Computed values

According to PBEsol on r²SCAN geometries, substitutional Ir on the Cu site in CuAl2 (space group I4/mcm, #140) (remark: not checked against measurements) has a solution energy (against bulk Ir and bulk Cu) of -1.45 eV.
According to HSE06 (relaxed in HSE06), F interstitial in amorphous In-Ga-O (In:Ga = 1:1) (site where it relaxes to a fluoride ion in charge state -1, F coordinated to two Ga atoms at 1.96 and 1.96 Å, EF at the CBM, relative to ½F2) (remark: a learned potential made the glass; not checked against measurements; one site in one model) has a formation energy (charge -1) of -2.71 eV.
According to HSE06 on r²SCAN geometries, an O atom (bonded to 1 In and 2 Ga; 3.41 Å from the defect) at an O vacancy holding two H (charge 0; as two H on metals; the missing O was bonded to 2 Ga and 1 Zn; nearest metals Ga at 1.9 Å, Zn at 1.9 Å, Ga at 2.2 Å, Ga at 2.8 Å and In at 3.6 Å) in In-Ga-Zn oxide (amorphous, 2:1:1 metal atomic ratio) (remark: such values missed their lab check; a learned potential made the glass; includes a lasting rearrangement of the glass) has a quadrupole coupling C_Q of ¹⁷O of 5.58 MHz.
According to ωB97M-V//ωB97X-D3(BJ), gaseous CH3SCH2 (remark: not checked against measurements) has an adiabatic ionization energy of 6.96 eV.
According to HSE06 on r²SCAN+rVV10 geometries, zinc blende AlN with Y on 16.7% of the cation sites (stress-free, one quasi-random Al40Y8N48 cell) (remark: not checked against measurements) has an energy relative to the wurtzite phase of -10.6 meV per formula unit.
According to r²SCAN+rVV10, the reaction HfCp(NMe2)3 → C11H22HfN3* + H* (by C-H scission; HfCp(NMe2)3 = (cyclopentadienyl)tris(dimethylamido)hafnium) at a full inhibitor layer of pivalic acid (bound by tBuCOOH → C5H9O2* + ½ H2; 3.8 per nm²) on bare Ru(0001) surface (1.57 nm² surface unit cell) (remark: not checked against measurements; a product has no bond to the surface, and might desorb) has a reaction energy (from the separated reactants to the adsorbed products) of 0.15 eV.
According to DFT-PBEsol, wurtzite GaN with Gd on 33.3% of the cation sites ((0001) film at +2% biaxial strain, one quasi-random Ga32Gd16N48 cell, single domain) (remark: not checked against measurements) has a piezoelectric constant e33 of 2.00 C/m², a piezoelectric constant e31 of -0.53 C/m², a piezoelectric constant e15 of -0.22 C/m² and a piezoelectric constant e31,f of a clamped film of -1.58 C/m².
According to optB88-vdW//rev-vdW-DF2, the elementary step CO* -> C* + O* on the Ir(211) surface (remark: the same calculation in rev-vdW-DF2 missed its lab check) has an activation barrier from the adsorbed reactant of 2.17 eV and an energy of the transition state relative to the gas-phase reactant of -0.23 eV.
According to transition-state theory on HSE06-D3(BJ)//r²SCAN+rVV10, the reaction O-[C4H12NSi]* + Ru(EtCp)2 → O-Ru(EtCp)* + [C4H12NSi]EtCp (Ru(EtCp)2 = bis(ethylcyclopentadienyl)ruthenium) at a full inhibitor layer of bis(dimethylamino)dimethylsilane (bound by SiMe2(NMe2)2 + H* → SiC4H12N* + C2H7N; 1.8 per nm²) on amorphous Al2O3 with 7.2 OH per 100 Å² of surface (at a gas pressure of 10 Pa, in a 1.11 nm² simulation cell) (remark: not checked against measurements; from a constrained structure, not a true saddle; one patch of a glass that a learned potential made; the slab has a lower form; with estimated vibrations) has a log10 of the rate constant of the reaction from the adsorbed state in s⁻¹ (250 °C) of -49.2.
According to r²SCAN+rVV10, the reaction Zr* + 4 F* + 4 HI(g) → Zr vacancy + ZrI4(g) + 4 HF(g) at a top Zr atom (originally bonded to 6 F) on β-ZrF4(100) (1.54 nm² cell) (remark: this method missed its lab check on which materials etch) has an overall reaction energy per atom removed of 4.59 eV.
At the DFT-r2SCAN level, a V_O + NH complex near the a-Al2O3/a-InGaZnO4 interface (distance from interface 1 into the amorphous Al2O3: 2.0 Å) (remark: one site in one model; a lower structure may be missing; not checked against measurements) shows a binding energy (positive if bound) relative to a free NH radical (Fermi level at the VBM of amorphous InGaZnO4) of 1.63 eV, a binding energy (positive if bound) relative to a free NH radical (Fermi level at mid-gap of amorphous InGaZnO4) of 2.86 eV and a binding energy (positive if bound) relative to a free NH radical (Fermi level at the CBM of amorphous InGaZnO4) of 4.37 eV.
At the ωB97X-D3(BJ) level, gaseous Hf(OMe)4 (name: tetramethoxohafnium) shows a Hirshfeld charge on the Hf atom of 0.88 e and a Hirshfeld charge on each methoxo ligand of -0.22 e.
According to scalar-relativistic LDA, the oxygen–lead neutral-atom pair in isolation (most stable electronic state found, E = 0 for the dissociated atoms) (remark: not checked against measurements) has an interaction energy (0.2 Å apart) of 10287.1 eV, an interaction energy (0.25 Å apart) of 6393.0 eV, an interaction energy (0.3 Å apart) of 4135.3 eV, an interaction energy (0.35 Å apart) of 2789.5 eV, an interaction energy (0.4 Å apart) of 1956.5 eV and an interaction energy (0.45 Å apart) of 1411.1 eV.
At the r²SCAN with spin–orbit coupling level, LuNiGe (space group Pnma, #62) (relaxed using the r2SCAN functional, b the shortest axis and c the longest) shows a mean Fermi velocity of 4.67 ×10⁵ m/s.
At the DFT-r2SCAN level, an O atom (bonded to 2 Ga and 1 Zn; 3.82 Å from the defect) at interstitial H (charge -1; as a hydroxyl; nearest metals Ga at 2.4 Å, Zn at 2.4 Å, Ga at 2.7 Å, Ga at 2.8 Å and Ga at 2.8 Å) in amorphous Ga-Zn-O with Ga:Zn = 1:1 (remark: not checked against measurements; a learned potential made the glass; metals trap two of the electrons, and in HSE06 such forms are almost never as stable as charge +1; includes a lasting rearrangement of the glass; without the cell's charged background, about 0.2 eV higher per unit of positive charge; with the core hole its sign may differ) shows an initial-state O 1s binding-energy shift (relative to its element's mean in the defect-free film) of 0.46 eV and an initial-state O 1s binding-energy shift (relative to the same atom without the defect) of 0.04 eV.
According to DFT-r2SCAN, a Ge-vacancy complex in diamond cubic Si (space group Fd-3m, #227) (total spin moment of 1 μB in the +1 charge state and 0 μB in the 0 charge state) (remark: the spin is unsure; this method missed its lab check) has a transition level above valence band (+1/0) of 0.07 eV and a transition level below conduction band (+1/0) of 0.71 eV.
According to ωB97M-V//ωB97X-D3(BJ), the gas-phase dissociative ionization e⁻ + SiF2(NHtBu) → SiF(NHtBu)⁺ + F + 2 e⁻ (remark: not checked against measurements) has a thermochemical threshold energy at 0 K of 13.10 eV.
At the LAK on r²SCAN geometries level, an O atom (bonded to 1 Ga and 3 Zn; 3.54 Å from the defect) at an O vacancy holding one H (charge -1; as H on metal; the missing O was bonded to 1 In and 2 Zn; nearest metals Zn at 1.8 Å, In at 2.1 Å, Zn at 2.8 Å, Zn at 2.8 Å and Zn at 3.0 Å) in In-Ga-Zn oxide (amorphous, 1:3:6 metal atomic ratio) (remark: such values missed their lab check; a learned potential made the glass; it may ionize in a larger cell; metals trap two of the electrons, and in HSE06 such forms are almost never as stable as charge +1) shows a quadrupole coupling C_Q of ¹⁷O of 2.38 MHz.
At the LAK on r²SCAN geometries level, an O atom (bonded to 2 In and 2 Zn; 3.54 Å from the defect) at an O vacancy holding one H (charge -1; as H on metal; the missing O was bonded to 1 In and 3 Zn; nearest metals In at 1.9 Å, Zn at 1.9 Å, Zn at 2.3 Å, Zn at 2.4 Å and Zn at 3.6 Å) in amorphous In-Zn-O with In:Zn = 1:2 (remark: such values missed their lab check; a learned potential made the glass; it may ionize in a larger cell; metals trap two of the electrons, and in HSE06 such forms are almost never as stable as charge +1) shows a quadrupole coupling C_Q of ¹⁷O of -1.49 MHz.
At the B3LYP-D4/C-PCM with 12 explicit outer waters level, the aqueous [Au(NH3)3(H2O)]³⁺ ion (S = 0 state in square-planar geometry) shows a mean bond length from Au to ammonia of 2.042 Å, a mean bond length from Au to water of 2.031 Å, a number of hydrogen bonds donated to the outer waters of 10 and a number of hydrogen bonds accepted from the outer waters of 0.00.
According to PBEsol (partly with r²SCAN force constants) + T-matrix and Boltzmann transport, substitutional Ga on the Si site in zincblende Ge0.5Si0.5 (space group F-43m, #216) (ordered cell, defect charge -1, scattering by free carriers not included) (remark: the same calculation in r2SCAN missed its lab check on dopants that give free carriers; the real, disordered material conducts heat much less well) has a lattice thermal conductivity at 300 K (1e17 defects/cm³) of 109 W/(m K), a lattice thermal conductivity at 300 K (1e18 defects/cm³) of 107 W/(m K), a lattice thermal conductivity at 300 K (1e19 defects/cm³) of 97.2 W/(m K), a lattice thermal conductivity at 300 K (1e20 defects/cm³) of 64.4 W/(m K) and a lattice thermal conductivity at 300 K (1e21 defects/cm³) of 30.3 W/(m K).
According to PBE0-D3(BJ)//ωB97X-D3(BJ), the silylation channel of the gas-phase SiH2Cl2 + Si2Cl6 reaction leading to SiHCl2SiCl3 + SiHCl3 (remark: not checked against measurements) has an activation enthalpy at 298 K (from separated reactants, singlet path) of 249.6 kJ/mol.
At the HSE06 on r²SCAN geometries level, an O atom (bonded to 1 In and 3 Zn; 3.39 Å from the defect) at an O vacancy (charge 0; the missing O was bonded to 4 In; nearest metals In at 1.9 Å, In at 2.1 Å, In at 2.2 Å, In at 2.4 Å and Zn at 3.5 Å) in amorphous In-Zn-O with In:Zn = 1:1 (remark: such values missed their lab check; a learned potential made the glass; it may ionize in a larger cell) shows a quadrupole coupling C_Q of ¹⁷O of -1.08 MHz.
At the PBEsol ΔSCF on r²SCAN+rVV10 geometries level, a surface Ru atom (bonded to 6 Al and 4 Ru, and to C and Al of the adsorbate; 0.2 Å above the adsorbate-free surface's top heavy atom) beside reacted AlMe2Cl (split into C2H6Al (on Ru) and Cl (on Al and Ru)) on clean RuAl(110) (at a coverage of 1.00/nm²) (remark: its lab check passed, but had no case like this; other products may be lower) shows a core-level Ru 3d5/2 binding-energy shift (relative to the substrate's own line) of 0.21 eV.
At the r²SCAN+rVV10 level, trisilylamine adsorbed on Ge(100)-(2×1), with one H on each dimer atom (0.78 intact molecules per nm²) shows a shortest nonbonded distance from adsorbate Si to surface H of 2.83 Å.
According to DFT-HSE06, substitutional F on the O site adjacent to substitutional F on the O site in low quartz (SiO2) (charge +1, spin 1/2, about C1 symmetry, nucleus: O with 2 Si at 1.60 to 1.63 Å, 1.6 Å from the atom with the most spin) (remark: this charge is never the stable one) has a net p spin on the atom (in its PAW sphere) of 0.021 electrons.
According to r²SCAN+rVV10//rev-vdW-DF2, [Mo(cyclo-CCHCHCHCH)(CH2CHCH2)(CO)2] adsorbed on the (110) surface of molybdenum (remark: the same calculation in rev-vdW-DF2 missed its lab check) has a formation energy (against Mo(s), CH4(g), H2O(g) and H2(g)) of 8.44 eV.
At the DFT-r2SCAN level, an O atom (bonded to 4 In; 3.94 Å from the defect) at interstitial H (charge -1; as H on metal; nearest metals In at 1.8 Å, In at 1.9 Å, Ga at 2.8 Å, Ga at 3.2 Å and In at 3.5 Å) in amorphous In-Ga-O with In:Ga = 3:1 (remark: not checked against measurements; a learned potential made the glass; usually not the lowest form at this charge; without the cell's charged background, about 0.2 eV higher per unit of positive charge; with the core hole its sign may differ) shows an initial-state O 1s binding-energy shift (relative to its element's mean in the defect-free film) of -0.13 eV and an initial-state O 1s binding-energy shift (relative to the same atom without the defect) of -0.32 eV.
According to DD-PBE0 on HSE06 geometries, C on O's site next to interstitial F in monoclinic HfO2 (space group P21/c) (charge 0, spin 1/2, on the O site with 3 Hf at a mean 2.08 Å, about C1 symmetry, nucleus: Hf with 7 O at 2.09 to 2.27 Å and 1 C at 2.21 Å, 2.21 Å from the atom with the most spin) (remark: a lower, rearranged state exists; the isotropic part lacks core polarization) has an isotropic ¹⁷⁷Hf hyperfine coupling a of -15.9 MHz and an axial ¹⁷⁷Hf hyperfine coupling b (A∥ = a + 2b) of 0.47 MHz.
At the transition-state theory with Eckart tunneling on PBE0-D3(BJ)//ωB97X-D3(BJ) level, the gas-phase reaction Si(CH3)3(OCH3) + SiF(OSiH3)3 → SiF(CH3)3 + Si(OCH3)(OSiH3)3 (second reactant: a molecular model of a fluoride; surface modeled: silica) (remark: not checked against measurements) shows a log10 of the rate constant in cm³ molecule⁻¹ s⁻¹ (100 °C, high-pressure limit) of -31.1, a log10 of the rate constant in cm³ molecule⁻¹ s⁻¹ (200 °C, high-pressure limit) of -28.1, a log10 of the rate constant in cm³ molecule⁻¹ s⁻¹ (300 °C, high-pressure limit) of -26.2 and a log10 of the rate constant in cm³ molecule⁻¹ s⁻¹ (400 °C, high-pressure limit) of -24.8.
At the ωB97X-D3(BJ) level, gaseous Ga(NHMe)3⁻ (doublet, anion of: tris(methylamido)gallium) (remark: the ion is at best metastable) shows a Ga-N distance (center to ligand) of 1.922 Å and a N-Ga-N angle of 109 degrees.
According to CCSD(T)//ωB97X-D3(BJ), the gas-phase dissociative electron attachment e⁻ + Mo(O)HCl → Mo(O)H + Cl⁻ (remark: not checked against measurements; some of this molecule's thresholds have a large triples correction) has a thermochemical threshold energy at 0 K of 1.16 eV.